First-principles data

Compound & Space group & System & Method & Remark & Result \\
\hline
NbRu5Al4 & P4/mmm & - & vdW-DF3-opt2 & doubtful: it includes the strain energy of another functional's geometry & E_form -0.60 eV per atom \\
trigonal Cu2GaAl2 & P-3m1 & - & HSE06 & - & lowest ω_opt(Γ) (< 0 if imaginary) 109.0 cm-1 \\
monoclinic AlB3N4 & Pm & uniaxial strain ε = -1.5% along [001] & GFN1-xTB (tight binding) & - & average volume per atom 8.0 Å^3/atom \\
monoclinic Li2Sc2STe3 & C2 & - & r2SCAN & - & mass per unit volume 3.497 g/cc; average nearest-neighbor distance ⟨d_NN⟩ 2.590 Å; cell parameter a 13.84 Å; lattice constant b 6.320 Å; lattice constant c 6.317 Å; lattice angle β of the conventional cell 117.0 degrees \\
tetragonal NiAuAgIn & I-4m2 & - & MACE-MPA-0 (machine-learned potential) & - & incompressibility 106 GPa \\
orthorhombic PbSi5C6 & C222 & - & GFN1-xTB (tight binding) & - & transverse wave speed c_T in a polycrystalline solid 4.979 km s⁻¹; Debye temperature from elastic wave velocities 717.4 K \\
monoclinic Ge5Si3 & Cm & +2% isotropic strain within the (010) plane & HSE06 & - & d_max from Si to its first coordination shell 2.454 Å; ε_⊥ (normal to the (010) plane) -0.759 % \\
monoclinic Na2Cu2ZrS4 & C2/m & - & HSE06 & - & E_form -1.20 eV per atom \\